First-principles data

CoThBr [P-3m1] was studied in r2SCAN+rVV10, where its formation enthalpy equals -0.94 eV/atom.

BaPdZnSi2 [I-4m2] was studied in DFT (r2SCAN), where its Drude plasma energy ħΩ_p equals 4.90 eV, its root mean square (RMS) electron velocity on the Fermi surface equals 6.95 ×10⁵ m/s, its ρ·λ equals 14.6 ×10⁻¹⁶ Ω m², its minimum plasma frequency equals 4.73 eV, its largest principal plasma frequency equals 5.23 eV and its resistivity × MFP along the best axis equals 13.2 ×10⁻¹⁶ Ω m².

Bi2SnSe4 [R-3m] was studied in r2SCAN+rVV10, where its in-plane electron effective mass m*ab equals 0.14 m0 and its electron effective mass along c equals 0.83 m0.

Within r2SCAN+rVV10, Cs2LaYSe4 [P-3m1] is found to have a calculated bandgap of 2.32 eV.

MgPd6Au2 [C2/m] was studied in DFT (r2SCAN), where its L* value equals 83, its a* (CIELAB colour) equals 1, its CIELAB b* (+ yellow, − blue) equals 4 and its C*ab equals 4.

Within DFT (r2SCAN), Sr3H5Br [Cmcm] is found to have an electron density-of-states effective mass of 1.2 m0, a CB effective density of states at room temperature of 3.4e+19 per cm³, a CB1–CB2 separation of 0.46 eV, a hole effective mass mp* of 0.88 m0, a hole DOS mass mdh of 1.3 m0 and a valence-band effective DOS at room temperature of 3.7e+19 per cm³.

Within DFT (r2SCAN), La5RhIr2 [Cmcm] is found to have a Drude plasma energy ħΩ_p of 2.28 eV, a root mean square (RMS) electron velocity on the Fermi surface of 3.20 ×10⁵ m/s, a ρ·λ of 33.4 ×10⁻¹⁶ Ω m², a minimum plasma frequency of 1.09 eV, a largest principal plasma frequency of 2.71 eV and a resistivity × MFP along the best axis of 24.3 ×10⁻¹⁶ Ω m².

C20H16 [P-1] was studied in r2SCAN+rVV10, where its hole effective mass at 7° from the b axis equals 1.4 m0 and its mh at 18° to the (100) plane normal equals 12 m0.

CrMn6Al5 [Cmmm] was studied in DFT (r2SCAN), where its average Cr Bader charge equals 0.16 e, its average Mn Bader charge equals -0.49 e and its average Al Bader charge equals 0.56 e.

Within r2SCAN + SOC, MgRuTaO6 [P42nm] is found to have a magneto-crystalline anisotropy energy density K_MCA of -0.98 MJ/m³ and an E_MAE of -0.61 meV per magnetic atom.

Within r2SCAN+rVV10, Y4SnSb2Se [P2/m] is found to have an interband ε2 at 0.5 eV of 23, an interband ε2 at 0.75 eV of 18, an interband ε2 at 1 eV of 14, an interband ε2 at 1.25 eV of 12, an interband ε2 at 1.5 eV of 11 and an interband ε2 at 2 eV of 11.

Within r2SCAN+rVV10, SnN2S2 [C2/m] is found to have a Sn 5s orbital occupancy per atom of 1.2, a VBM-referenced center of mass of the occupied Sn 5s partial DOS of -7.36 eV, a Sn 5p orbital occupancy per atom of 1.6, a VBM-referenced center of mass of the occupied Sn 5p partial DOS of -3.62 eV, a N 2p orbital occupancy per atom of 3.0 and a VBM-referenced center of mass of the occupied N 2p partial DOS of -5.06 eV.

Within DFT (r2SCAN), La2RhIr4B4 [Fmmm] is found to have a density of states at the Fermi level with spin-orbit coupling of 0.29 per eV per atom and an atomization energy per atom with SOC of 6.53 eV/atom.

TiGeSi [C2/c] was studied in DFT (r2SCAN), where its unscreened plasma energy of the conduction electrons equals 5.18 eV, its lowest unscreened intraband plasma energy over electric-field directions equals 4.96 eV, its lowest plasmon frequency equals 18.88 eV, its solar-weighted absorptance of an optically thick sample equals 45 %, its daylight transmission at 10 nm thickness equals 22 % and its hyperbolic window width equals 0.00 eV.

Within DFT (r2SCAN), YAu4Ga [P2/m] is found to have a volume per atom of 19.5 Å3/atom.

La2V2N3 [C2/m] was studied in DFT (r2SCAN), where its volume per atom equals 14.7 Å3/atom.